Calculated properties

Q: What does r2SCAN+rVV10 give for AlAuSe₂ in P4₂/m, tetragonal (at T = 600 K)?
A: The third-order force as a percentage of the second-order force for classical thermal displacements is 29, the four-phonon share of heat-carrying phonon scattering in per cent is 16 and the percent of lattice heat conduction due to interband phonon tunneling is 9.

Q: What does r²SCAN give for IKO₆Pt in P312, trigonal (at T = 300 K)?
A: The third-order force as a percentage of the second-order force for classical thermal displacements is 13, the four-phonon share of heat-carrying phonon scattering in per cent is 10 and the percent of lattice heat conduction due to interband phonon tunneling is 1.

Q: What does r²SCAN give for Ba₂CuMg₂P₃ in P6₃/mmc, hexagonal (at T = 600 K)?
A: The third-order force as a percentage of the second-order force for classical thermal displacements is 27, the four-phonon share of heat-carrying phonon scattering in per cent is 14 and the percent of lattice heat conduction due to interband phonon tunneling is 10.

Q: What does r²SCAN give for zircon-type holmium vanadate (at T = 600 K)?
A: The third-order force as a percentage of the second-order force for classical thermal displacements is 19, the four-phonon share of heat-carrying phonon scattering in per cent is 12 and the percent of lattice heat conduction due to interband phonon tunneling is 12.

Q: What does r²SCAN give for Dy₂S₄Sr in Pnma, orthorhombic (at T = 300 K)?
A: The third-order force as a percentage of the second-order force for classical thermal displacements is 18, the four-phonon share of heat-carrying phonon scattering in per cent is 8 and the percent of lattice heat conduction due to interband phonon tunneling is 8.

Q: What does r²SCAN give for Th2N2S in P-3m1 (at 300 K)?
A: The third-order force as a percentage of the second-order force for classical thermal displacements is 12, the four-phonon share of heat-carrying phonon scattering in per cent is 5 and the percent of lattice heat conduction due to interband phonon tunneling is 0.00.

Task: estimate the r²SCAN result for LaYO3 in P21/m (at 600 K).
Answer: third-order force as a percentage of the second-order force for classical thermal displacements 20, four-phonon share of heat-carrying phonon scattering in per cent 10 and percent of lattice heat conduction due to interband phonon tunneling 12

Task: estimate the r2SCAN+rVV10 result for arsenic(III) selenide in C2/m, monoclinic (at T = 300 K).
Answer: third-order force as a percentage of the second-order force for classical thermal displacements 18, four-phonon share of heat-carrying phonon scattering in per cent 11 and percent of lattice heat conduction due to interband phonon tunneling 16